DFT results

| Compound | System | Theory | Remark | Result |
|---|---|---|---|---|
| elementary step CH2CHCHCO* + * → CHCHCHCO* + H* on Ru(0001) | - | optB88-vdW//rev-vdW-DF2 | the same calculation in rev-vdW-DF2 missed its lab check | activation barrier from the adsorbed reactant 0.54 eV; energy of the transition state relative to the gas-phase reactant -2.63 eV |
| bond scission N2H4(a) → NH2NH(a) + H(a) on Mo(110) with an ethylbenzene adlayer of 1.1 molecules/nm² | 1.75 nm² cell, PhEt: ethylbenzene | r²SCAN+rVV10//rev-vdW-DF2 | the same calculation in rev-vdW-DF2 missed its lab check on clean surfaces' barriers | activation barrier from the adsorbed reactant 0.50 eV; reverse activation barrier from the separately adsorbed products 1.90 eV |
| HCN* → CH* + N* on Rh(111) precovered with 2.0 CN/nm² | in-plane cell area 1.01 nm² | RPBE//rev-vdW-DF2 | - | activation barrier from the adsorbed reactant 0.89 eV; reverse activation barrier from the separately adsorbed products 1.51 eV; energy of the transition state less that on the clean surface, both relative to the gas 0.02 eV |